Simulation summary

Within r2SCAN ΔSCF on r2SCAN+rVV10 geometries, a C atom (bonded to 3 H and C) of intact adsorbed MeCHO on Mo(110)-(2×1) with 0.5 ML of O in threefold hollow sites (surface concentration Γ = 0.89 nm⁻²) (remark: not checked against measurements) is found to have a core-level C 1s binding-energy shift (relative to C bonded to 3 H and C in gaseous MeCHO, after adding the adsorbate-free surface's work function) of -2.20 eV, an initial-state part of the C 1s shift (relative to C bonded to 3 H and C in gaseous MeCHO, after adding the adsorbate-free surface's work function) of 0.15 eV and a final-state (screening) part of the C 1s shift (relative to C bonded to 3 H and C in gaseous MeCHO, after adding the adsorbate-free surface's work function) of -2.35 eV.
A C atom (in C12H15HfO; bonded to 3 H and C; one of 2 alike) of the adsorbed product of the step O-Hf(MeCp)2(OMe)* + H2O + H2O → O-Hf(MeCp)2(OH)* + MeOH + H2O (earlier: Hf(MeCp)2Me(OMe) binds at O-H and loses Me as CH4) on α-cristobalite SiO2(101) surface with 4.9 single silanol groups per nm² (surface concentration Γ = 0.61 nm⁻²) was studied in HSE06 ΔSCF on r2SCAN+rVV10 geometries (remark: not checked against measurements; the product may have lower forms), where its core-level C 1s binding-energy shift (relative to C bonded to 3 H and C in gaseous Hf(MeCp)2Me(OMe)) equals 0.27 eV.
Within PBEsol ΔSCF on r2SCAN+rVV10 geometries, a C atom (bonded to 3 H and Si; one of 3 alike) of intact adsorbed SiMe3(OH) on bare Si(100), with buckled dimers (p(2×2)) (coverage 0.85 per nm²) (remark: not checked against measurements; at best metastable, as a reacted form is lower) is found to have a core-level C 1s binding-energy shift (relative to C bonded to 3 H and Si in gaseous SiMe3(OH)) of -0.19 eV.
Within r2SCAN ΔSCF on r2SCAN+rVV10 geometries, a C atom (bonded to H, O and 2 C) of intact adsorbed AlMe2(OiPr) on (2×2)-O_hcp/Ru(0001) at θ_O = 0.25 (surface concentration Γ = 0.99 nm⁻²) (remark: not checked against measurements) is found to have a core-level C 1s binding-energy shift (relative to C bonded to H, O and 2 C in gaseous AlMe2(OiPr), after adding the adsorbate-free surface's work function) of -1.21 eV, an initial-state part of the C 1s shift (relative to C bonded to H, O and 2 C in gaseous AlMe2(OiPr), after adding the adsorbate-free surface's work function) of 0.90 eV and a final-state (screening) part of the C 1s shift (relative to C bonded to H, O and 2 C in gaseous AlMe2(OiPr), after adding the adsorbate-free surface's work function) of -2.11 eV.